Calculated properties

zirconium orthosilicate (I41/amd), F_O-H_i associate, ground-state structure at each charge state q by HSE06 (remark: not checked against measurements) => relaxation volume (charge -1, Fermi level at the valence band top) 6.5 Å³, relaxation volume (charge -1, Fermi level at the conduction band bottom) 2.1 Å³
amorphous oxide with a metal composition of In:Ga:Zn = 1:1:2, In atom (neighbours O at 2.13, 2.14, 2.30, 2.33 and 2.35 Å; nearest metal Zn at 2.92 Å; 2.11 Å from the defect) with the most spin in its sphere at an O vacancy (charge +1; the missing O was bonded to 2 In and 2 Zn; nearest metals Zn at 2.0 Å, In at 2.1 Å, In at 2.3 Å, Zn at 2.4 Å and In at 3.2 Å) by HSE06 on r²SCAN geometries (remark: a learned potential made the glass; this form is never the stable one in HSE06) => net s spin on the atom (in its PAW sphere) 0.091 electrons, net p spin on the atom (in its PAW sphere) 0.049 electrons, net d spin on the atom (in its PAW sphere) 0.005 electrons
bare NiAl(110) following sulfur adsorption, 4.3 × 10¹⁴ cm⁻² S added, reaction H2S(g) → S(surface) + H2(g), 0.92 nm² slab cell by rev-vdW-DF2//r²SCAN+rVV10 (remark: r2SCAN+rVV10 missed its lab check) => mean reaction energy (from zero up to this coverage) -1.64 eV
WOCl2 on Si-terminated tetragonal WSi2(112) by r²SCAN+rVV10//rev-vdW-DF2 (remark: the same calculation in rev-vdW-DF2 missed its lab check; may be bound too weakly, as this method favours another spin; some starts fell apart, so it may be short-lived) => adsorption energy (negative if bound) -4.39 eV, formation energy (against W(s), HCl(g), H2O(g) and H2(g)) -2.85 eV
amorphous In-Ga-Zn oxide (In:Ga:Zn = 4:1:1), Zn atom (bonded to 4 O; to 5 O without the defect; 2.53 Å from the defect) at an O vacancy (charge 0; the missing O was bonded to 1 In, 1 Ga and 2 Zn; nearest metals Ga at 1.6 Å, In at 1.7 Å, Zn at 2.4 Å, Zn at 2.5 Å and Zn at 3.5 Å) by HSE06 on r²SCAN geometries (remark: such values missed their lab check; a learned potential made the glass; the sign means little, as η is near 1) => quadrupole coupling C_Q of ⁶⁷Zn -13.8 MHz
vacant O site near the boundary between non-crystalline SiO2 and non-crystalline InGaZnO4 (model 2), 5.7 Å deep in a-SiO2, measured from interface 2 by HSE06 (remark: one site in one model; one charge is only metastable; this method missed its lab check) => transition level above valence band of amorphous InGaZnO4 (+2/+1) 2.80 eV
amorphous In-Ga oxide (In:Ga = 3:1), O atom (bonded to 3 In; 3.33 Å from the defect) at an O vacancy holding one H (charge +1; as H on metal; the missing O was bonded to 3 In and 1 Ga; nearest metals Ga at 1.7 Å, In at 2.2 Å, In at 2.5 Å, Ga at 3.3 Å and In at 3.4 Å) by r²SCAN (remark: not checked against measurements; a learned potential made the glass; without the cell's charged background, about 0.2 eV higher per unit of positive charge; with the core hole its sign may differ) => initial-state O 1s binding-energy shift (relative to its element's mean in the defect-free film) -0.24 eV, initial-state O 1s binding-energy shift (relative to the same atom without the defect) 0.01 eV
the gas-phase reaction CH3C(CH2)NC(CH3)NCCH2 → CH3C(CH2)NCCH3 + CH2CN by PBE0-D3(BJ) (remark: not checked against measurements) => reaction enthalpy at 298 K 241.2 kJ/mol, reaction entropy at 298 K and 1 bar 185 J/(mol K)
Mo(110), with half a layer of O in threefold hollows (2×1), Mo(CO)6 adsorbed, 1.12 nm² cell by rev-vdW-DF2//r²SCAN+rVV10 (remark: not checked against measurements) => molecular adsorption energy (negative if bound) -0.52 eV
non-crystalline SiO2 with 4.1 surface OH groups per square nanometer, reaction O-[C4H12NSi]* + MoCp2H2 → O-MoH(C5H5)2* + [C4H12NSi]H (MoCp2H2 = bis(cyclopentadienyl)dihydridomolybdenum) at a full inhibitor layer of bis(dimethylamino)dimethylsilane (bound by SiMe2(NMe2)2 + H* → SiC4H12N* + C2H7N; 2.1 per nm²), in-plane cell area 1.45 nm² by r²SCAN+rVV10 (remark: not checked against measurements; one patch of a glass that a learned potential made; the slab has a lower form) => reaction energy (from the separated reactants to the adsorbed products) 0.91 eV, reaction energy (from the separated reactants to the separated products) 1.35 eV
cyclo[C(CH2CH3)(SiI2)CHCHCHCH]* → cyclo[C(CH2CH3)(SiI)CHCHCHCH]* + I* on CsCl-type RuSi(110) with mixed Ru/Si termination by r²SCAN+rVV10//rev-vdW-DF2 (remark: the same calculation in rev-vdW-DF2 missed its lab check) => activation barrier from the adsorbed reactant 0.27 eV
oxygen vacancy in amorphous In–Ga–O (In:Ga = 1:1), S4 (180-atom structural model) by HISS (remark: a learned potential made the glass; not checked against measurements; corrected for the glass's own relaxation) => long-range migration barrier from the deepest site (charge +2) 2.10 eV
molybdenum phosphide (P-6m2), isolated 1.11 nm thick (0001) slab, 7 atomic layers, Mo-terminated on both sides, ordered N adlayer of 5.5 atoms/nm² on the top surface, T = 300 K, transport along [11-20] by RPBE on rescaled r²SCAN geometries (remark: not checked against measurements) => ballistic conductance per width 6.63 G₀/nm, ballistic conductance per cross-sectional area 0.459 ×10¹⁵ S/m², ratio to the bulk's ballistic conductance per area 0.759, ratio to the bulk's conductivity (at the same constant relaxation time) 0.318, ratio to the clean film's ballistic conductance (along the same crystal direction) 0.718
the gas-phase dissociation IrCp(C2H4)(CO) → IrCp(C2H4) + CO by ωB97M-V//ωB97X-D3(BJ) (remark: not checked against measurements; far from the other functionals) => bond dissociation energy at 0 K 2.50 eV
gaseous GeH2(py), name: dihydrido(pyridine)germanium by r²SCAN-D4//ωB97X-D3(BJ) (remark: not checked against measurements) => vertical ionization energy 7.40 eV, adiabatic ionization energy 6.68 eV, vertical electron affinity 0.36 eV, adiabatic electron affinity 0.75 eV, anion vertical detachment energy 0.92 eV
single Co atom on freestanding monolayer h-BN with a tetravacancy (one B and its three nearest neighbours missing), adatom at its binding site by r²SCAN+rVV10 (remark: this method missed its lab check) => distance from the sheet's mid-plane 0.00 Å
Mo(110)/a-Al2O3/Mo(110) (+6.2 O/nm²), Mo atom (bonded to 3 O at 2.13 to 2.23 Å and 6 Mo at 2.57 to 3.39 Å; in the electrode's outer plane) in a stack by r²SCAN ΔSCF (remark: atoms' shifts narrowly missed their lab check; one small model of the interface; the stack has a lower, rebuilt form) => core-level Mo 3d5/2 binding energy (from the Fermi level, calibrated to one measured line) 228.58 eV, core-level Mo 3d binding-energy shift (relative to the mean line inside the electrode) 0.51 eV
interstitial H in amorphous InGaZnO4 of low density (4.75 g/cm³), 168-atom sample no. 3 by HISS (remark: a learned potential made the glass; not checked against measurements) => transition level below conduction band (+1/-1, between each charge's most stable site, counting only the hydride at -1) -0.34 eV, transition level below conduction band (+1/-1, between each charge's most stable site) -0.27 eV
B-tantala, Mo_Ta by HSE06 => distance from the Mo atom to its nearest neighbour, O (charge +1) 1.72 Å, displacement of the Mo atom from the lattice site (charge +1) 0.03 Å, distance from the Mo atom to its nearest neighbour, O (charge 0) 1.72 Å, displacement of the Mo atom from the lattice site (charge 0) 0.04 Å, distance from the Mo atom to its nearest neighbour, O (charge -1) 1.85 Å, displacement of the Mo atom from the lattice site (charge -1) 0.08 Å
isolated neutral Ar–Rh atom pair, lowest-energy electronic solution found, vs. two non-interacting atoms by scalar-relativistic PBE0 (remark: not checked against measurements) => interaction energy (0.25 Å apart) 8600.3 eV, interaction energy (0.3 Å apart) 5717.3 eV, interaction energy (0.35 Å apart) 3948.5 eV, interaction energy (0.4 Å apart) 2743.3 eV, interaction energy (0.45 Å apart) 1968.3 eV, interaction energy (0.5 Å apart) 1451.7 eV
gas-phase reaction CH3C(CH3)NH → CH3CNH + CH3 by a collision-limit estimate on r²SCAN-D4//PBE0-D3(BJ) with Lindemann falloff (remark: not checked against measurements) => log10 of an upper bound on the rate constant in s⁻¹ (300 °C, in 100 Pa of N2) -12.1
SiGe (space group F-43m) doped with 7.3×10²⁰ cm⁻³ B occupying 3.12% of the Ge sublattice, chemically ordered alloy, periodic neutral impurities, r2SCAN lattice of the undoped host, spin-orbit coupling neglected by LAK on r²SCAN geometries (remark: not checked against measurements) => shift of the valence band edge on doping (aligned at the host's cores) 0.067 eV, spectral weight kept by the valence band edge 99 %, share of the valence band edge on B 1.6 %, shift of the conduction band edge on doping (aligned at the host's cores) 0.049 eV, spectral weight kept by the conduction band edge 99 %, share of the conduction band edge on B 0.4 %
aqueous species Ca(C2H3O2)(H2O)6⁺, dodecahedral, singlet, ligand bound by 2 carboxyl O; ligand, in any protonation state: acetate by B3LYP-D4/C-PCM with no outer waters => highest harmonic wavenumber 3852 cm-1
gaseous OsOCl2, name: dichlorooxoosmium by ωB97M-V//ωB97X-D3(BJ) => electronic energy of the triplet relative to the singlet 0.32 eV
amorphous oxide with a metal composition of In:Ga:Zn = 3:1:2, O atom (bonded to 2 In and 2 Zn; 3.53 Å from the defect) at an O vacancy holding one H (charge +1; as H on metal; the missing O was bonded to 3 In; nearest metals In at 2.0 Å, In at 2.3 Å, In at 2.5 Å, Zn at 3.6 Å and In at 3.7 Å) by r²SCAN (remark: not checked against measurements; a learned potential made the glass; without the cell's charged background, about 0.2 eV higher per unit of positive charge; with the core hole its sign may differ) => initial-state O 1s binding-energy shift (relative to its element's mean in the defect-free film) -0.46 eV, initial-state O 1s binding-energy shift (relative to the same atom without the defect) -0.53 eV
reaction TiCpCl3* → Ti(cyclo[CCHCHCHCH])Cl3* + H* on Si-terminated C54-TiSi2(111) precovered with 7.3 CH3 per nm², slab cell with a surface area of 1.36 nm² by harmonic transition-state theory on RPBE//rev-vdW-DF2 (remark: the surface itself rearranges; the layer rearranges into a lower form than its reference; counts from the reactant's rearranged layer; the top may be too high, as its layer is in a higher form than the reactant's; may include a further rebuilding of the surface; may be too fast, as any rise to the separated fragments isn't counted; the reactant is unbound in this method, so this means little) => log10 of the forward rate constant in s⁻¹ (200 °C) -25.4, log10 of the forward rate constant in s⁻¹ (300 °C) -18.9, log10 of the forward rate constant in s⁻¹ (400 °C) -14.3
NH3 adsorbed on amorphous Si3N4 with 4.3 NH2 and 4.3 NH per nm², not dissociated, surface concentration 0.86E14 cm-2 by r²SCAN+rVV10 (remark: one small patch, and a learned potential made the glass; the surface is metastable, as it has a lower form) => deformation energy of the surface 0.57 eV, deformation energy of the adsorbate 0.02 eV, interaction energy of the deformed adsorbate and surface -1.20 eV, nonlocal dispersion term of the adsorption energy -0.16 eV, zero-point energy change on adsorption 0.15 eV, highest harmonic wavenumber of the adsorbate 3575 cm-1
hexagonal gallium(III) nitride, Mg_Ga-Va_N associate, charge +1, spin 1/2, about Cs symmetry, nucleus: Ga with 4 N at 1.93 to 1.98 Å, 3.06 Å from the atom with the most spin, mean of 2 alike, the lower in isotropic coupling's size of 2 such by r²SCAN on HSE06 geometries (remark: this charge is never the stable one; rough, as it's sensitive to the k-mesh; the isotropic part lacks core polarization; in a test radical the isotropic part was over 25% off the all-electron value) => isotropic ⁶⁹Ga hyperfine coupling a 24.0 MHz, axial ⁶⁹Ga hyperfine coupling b (A∥ = a + 2b) 1.96 MHz
gas-phase dissociative ionization e⁻ + Ir(dmae) → Ir + dmae⁺ (rearranged) + 2 e⁻, dmae: 2-dimethylaminoethoxo by B2GP-PLYP-D3(BJ)//ωB97X-D3(BJ) (remark: not checked against measurements) => thermochemical threshold energy at 0 K 8.37 eV
Hf-alloyed anatase TiO2 with 4 Hf on the Ti sublattice per 8 formula units, one quasirandom arrangement, vanishing stress tensor, sp. gr. P21, ideal anatase crystal axes labeled so that a ≤ b by LDA (remark: not checked against measurements) => lattice constant a 3.848 Å, lattice constant b 3.848 Å, lattice constant c 10.009 Å, volume per formula unit 37.05 Å³, largest deviation of a cell angle from 90° 0.2 degrees
ZnO (space group P63mc) with 2.08% Ga occupancy of the Zn sites (8.8×10²⁰ Ga atoms per cm³), without spin-orbit coupling, periodic arrangement of neutral dopant atoms, undoped bulk r2SCAN cell dimensions by r²SCAN (remark: not checked against measurements) => shift of the valence band edge on doping (aligned at the host's cores) -0.027 eV, spectral weight kept by the valence band edge 94 %, share of the valence band edge on Ga 0.1 %, shift of the conduction band edge on doping (aligned at the host's cores) -0.070 eV, spectral weight kept by the conduction band edge 99 %, share of the conduction band edge on Ga 1.8 %
zinc blende ZnO with Be on 41.7% of the cation sites, stress-free, one quasi-random Zn28Be20O48 cell by r²SCAN+rVV10 => effective coordination number of Zn 4.0, mean bond length of Zn 1.949 Å, effective coordination number of Be 4.0, mean bond length of Be 1.681 Å, effective coordination number of O 3.3, mean bond length of O 1.780 Å